Calculated properties

Mo<sub>2</sub>LaSi<sub>2</sub>C (No. 123), under uniaxial strain of +2.4% in the [110] direction / HSE06 / lowest optical phonon frequency at Γ (imaginary shown as negative): 117.7 cm-1
Co3Ni (Pm-3m), at 1.5 GPa / LDA / lowest optical phonon frequency at Γ (imaginary shown as negative): 196.3 cm-1
PtCaSe<sub>6</sub> (No. 2), in the BaPtSe<sub>6</sub> lattice / HSE06 / computed smallest direct gap: 1.571 eV
Al<sub>2</sub>Ag<sub>6</sub>Ca<sub>3</sub>Sr (No. 160) / N12 / computed band gap: 0.00 eV